Calculated properties

Calculations on the open step along [11-2] on the (111) surface of CoSi2 (fluorite structure, unreconstructed, terrace ending in a whole Si-Co-Si layer, one layer high, from the vicinal (375) surface with terraces 9.4 Å wide, second lowest-energy edge termination in PBEsol at midway chemical potentials, whose least coordinated atom is Si with 5 neighbours, stoichiometric) with RPBE on rescaled PBEsol geometries (remark: such dipoles came out smaller than the few measured ones) yield a step-edge dipole p_step per unit cell along the step (positive if the work function drops) of 0.421 D.

With RPBE on rescaled PBEsol geometries, we obtain for the [011] step on the (100) surface of aluminium (Al) (Fm3̄m) (no reconstruction, monolayer-high, from the (7 1̄ 1) vicinal surface with 9.9 Å wide terraces) (remark: such dipoles came out smaller than the few measured ones) a step-edge dipole p_step per unit cell along the step (positive if the work function drops) of 0.037 D.

With r2SCAN+rVV10 on rescaled PBEsol geometries, we obtain for the [010] step on the (100) surface of copper (Cu) (Fm3̄m) (no reconstruction, monolayer-high, from the (301) vicinal surface with 5.3 Å wide terraces) (remark: such dipoles came out smaller than the few measured ones) a step-edge dipole p_step per unit cell along the step (positive if the work function drops) of 0.081 D.